Calculated properties

formula, case, functional, remark, result
the 180° domain wall on (010) in polar orthorhombic (Pca21) Hf0.982Si0.018O2, "with the tetragonal pattern reversed and the polar layers in register, which is locally Pbca, one random arrangement of 168 sites", HSE06 on r²SCAN+rVV10 geometries, not checked against measurements, areal energy density of the domain wall -8 mJ/m²
the aqueous cleavage of the Si-O bond of Si(OH)3-OGa(OH)2(H2O) (a cluster model of a silicate of Ga) by water, "3 further explicit waters, in pure water, associative path", LC-ωPBE-D3(BJ)/SMD//B3LYP-D4, "this method missed its lab check; the metal has fewer neighbors than in many solids, so may react far more easily than its film; the metal may hold too few waters; forms with a further bridge, which can be much lower, were left out", Gibbs free energy barrier at 25 °C (largest rise from the reactants or any preceding minimum) 75.2 kJ/mol; log10 of the reaction rate per bond in 1/s from the Eyring equation for pure water at 25 °C -0.4